Simulation summary

Crystal; Space group; Theory; Formation energy [eV/atom]
Ta₄BaO₆; P4/mmm, No. 123; DFT (r2SCAN); -2.69
Cd₆BeSe₅Te₂; R3m, No. 160; DFT (r2SCAN); -0.67
MoNb; C2/m, No. 12; r2SCAN+SOC; -0.11
platinum monocarbide; R-3m, No. 166; r2SCAN+rVV10; 1.11